| crystal | system | theory | minimum Ba–As interatomic distance in charge state +1 [angstrom] | off-center displacement of Ba (charge state +1) [angstrom] | minimum Ba–As interatomic distance in charge state 0 [angstrom] | off-center displacement of Ba (charge state 0) [angstrom] | minimum Ba–As interatomic distance in charge state -1 [angstrom] | off-center displacement of Ba (charge state -1) [angstrom] |
|---|---|---|---|---|---|---|---|---|
| luzonite-type Ga0.75Al0.25As | barium substitutional on gallium (Ba_Ga), atomically ordered alloy | DFT-HSE06 | 2.92 | 0.98 | 2.94 | 0.91 | 2.97 | 0.72 |